Compound	Space group	Case	Functional	Remark	Highest zone-center phonon [cm⁻¹]
C2HfSc2	Immm, orthorhombic	-	PBEsol	without LO-TO splitting	628
LiN2V	I-42d, tetragonal	-	HSE06	without LO-TO splitting	957
ScMnCo4	F-43m	on the lattice of YMnCo4	r2SCAN	without LO-TO splitting	309
F6Fr3La	I4/m, tetragonal	-	PET-MAD-S 1.6+D3(BJ) (machine-learned potential)	without LO-TO splitting	418
N5Sc3Y2	C2/m, monoclinic	-	LC-ωPBE	without LO-TO splitting	651
Nb2O8Pd3	P-1, triclinic	same cell size and shape as Cu3Nb2O8	PBEsol	without LO-TO splitting	798
AuAgS4	P2/c	-	r2SCAN	without LO-TO splitting	481
TiHf2NbC4	Pmm2	-	MACE-MPA-0 (machine-learned potential)	without LO-TO splitting	667
La2PtAg	P4/mmm	-	PET-OMat-S (machine-learned potential)	without LO-TO splitting	112
Nb4SSe3	P-6m2, hexagonal	P = 5 GPa	PBEsol	without LO-TO splitting	389
HgPb2Se6Sn3	C2/m, monoclinic	-3% uniaxial deformation along [010]	r2SCAN	without LO-TO splitting	180
Ti2TaNbGe2	P-4m2	-	HSE06	without LO-TO splitting	301